| crystal | space group | case | method | remark | result |
|---|---|---|---|---|---|
| 4H-silicon carbide | P6_3mc | Os_Si center, 4H polytype, charge +1, spin 1/2, on the quasi-cubic site of Si, about Cs symmetry, nucleus: C with 3 Si at 1.90 to 1.91 Å and 1 Os at 1.98 Å, 1.98 Å from the atom with the most spin, mean of 3 alike | r²SCAN on HSE06 geometries | in a test radical the isotropic part was over 25% off the all-electron value | isotropic ¹³C hyperfine coupling constant -4.71 MHz; anisotropic ¹³C HFC A_aniso (A∥ = A_iso + 2A_aniso) 3.68 MHz |
| cubic carbon | Fd-3m | substitutional vanadium, charge 0, spin 1/2, about D2d symmetry, nucleus: C with 4 C at 1.50 to 1.56 Å, 2.58 Å from the atom with the most spin, mean of 8 alike | DD-PBE0 on HSE06 geometries | - | isotropic ¹³C hyperfine coupling constant 23.4 MHz; anisotropic ¹³C HFC A_aniso (A∥ = A_iso + 2A_aniso) 1.84 MHz; site spin magnetisation (Voronoi-cell integration) 0.012 electrons |